DFT results

Calculations on β-Cr2N (space group P-31m) with PBEsol+DMFT yield a largest lasting moment of a d shell in the paramagnet of 0.490 μB, a largest instantaneous moment of a d shell of 2.076 μB and a mass enhancement of the quasiparticles of 1.560.

With PBEsol+DMFT, we obtain for Ta2Co (space group I4/mcm) (+3% uniaxial strain along [110], other dimensions held) a largest lasting moment of a d shell in the paramagnet of 0.103 μB, a largest instantaneous moment of a d shell of 1.445 μB and a mass enhancement of the quasiparticles of 1.084.

With PBEsol+DMFT, we obtain for the Hf-Cr compound Hf₈Cr (space group I4/mmm) a largest lasting moment of a d shell in the paramagnet of 0.728 μB, a largest instantaneous moment of a d shell of 2.070 μB and a mass enhancement of the quasiparticles of 1.106.

Calculations on the vanadium copper germanide VCu₂Ge (space group I4/mmm) with PBEsol+DMFT yield a largest lasting moment of a d shell in the paramagnet of 1.077 μB, a largest instantaneous moment of a d shell of 2.184 μB and a mass enhancement of the quasiparticles of 1.917.

With PBEsol+DMFT, we obtain for the Fe-Ni-Sn compound Fe₂NiSn (space group P4/mmm) a largest lasting moment of a d shell in the paramagnet of 2.126 μB and a largest instantaneous moment of a d shell of 2.493 μB.

With PBEsol+DMFT, we obtain for the sodium nickel copper arsenide Na₂NiCuAs₂ (space group P6̄m2) a largest lasting moment of a d shell in the paramagnet of 0.124 μB, a largest instantaneous moment of a d shell of 1.055 μB and a mass enhancement of the quasiparticles of 1.257.

Calculations on C₁₆H₂₈CuN₂O₂ (space group C2/c) with PBEsol+DMFT yield a largest lasting moment of a d shell in the paramagnet of 0.814 μB and a largest instantaneous moment of a d shell of 0.924 μB.

With PBEsol+DMFT, we obtain for MoCu5 (space group Cmmm) (on the lattice of MoNi5) a largest lasting moment of a d shell in the paramagnet of 0.558 μB, a largest instantaneous moment of a d shell of 1.873 μB and a mass enhancement of the quasiparticles of 1.227.